Simulation summary

At the r²SCAN level, BaGaSn2 (P21/m) shows a mean net atomic charge of Ba from Bader analysis of 1.26 e, a mean net atomic charge of Ga from Bader analysis of -0.26 e and a mean net atomic charge of Sn from Bader analysis of -0.50 e.
According to HSE06, MnCd2SrF8 (I-4, #82) has a maximum absolute local magnetic moment on Mn (atomic-sphere integration) of 4.27 μ_B.
According to r²SCAN, Nb3PdCu (I4mm) has an average atomic basin volume of niobium from Bader analysis of 16.3 Å^3, an average atomic basin volume of palladium from Bader analysis of 18.3 Å^3 and an average atomic basin volume of copper from Bader analysis of 13.9 Å^3.
According to r²SCAN, Pt6PdSb (P4/mmm, #123) has a bandwidth of hyperbolic dispersion of 0.00 eV and a mean ε2 over 800–2500 nm (interband only, no Drude term) of 59.